Simulation summary

r2SCAN on HSE06 geometries gives the point defect N$_{\mathrm{i}}$ in 3C-silicon carbide (3C polytype, charge +2, spin 1/2, about C2v symmetry, nucleus: C with 1 N at 1.26 Å and 2 Si at 1.89 Å, 1.26 Å from the atom with the most spin) (remark: in a test radical the isotropic part was over 25% off the all-electron value) an isotropic ¹³C hyperfine coupling constant of -18.1 MHz and a dipolar ¹³C hyperfine coupling constant T (A∥ = a$_{iso}$ + 2T) of 20.6 MHz.